At the DFT (r2SCAN) level, CoNi2Ga [P4/mmm] (-2% uniaxial strain along [001]) (remark: without LO-TO splitting) shows a highest zone-center phonon of 282 cm⁻¹. At the hybrid DFT (HSE06) level, fluorite-type NiSi2 (+2% equibiaxial strain in (001), other strain components zero) shows a calculated band gap of 0.00 eV. At the hybrid DFT (HSE06) level, SnP3 [Pmm2, orthorhombic] (in the unit cell of SnAs3) (remark: doubtful) shows a mean Fermi velocity of 7.921 10⁵ m/s. According to OFR2, Pd2LaSrSb2 [P-3m1, trigonal] has a density of states within about 0.2 eV of the Fermi level of 0.335 states/eV per atom.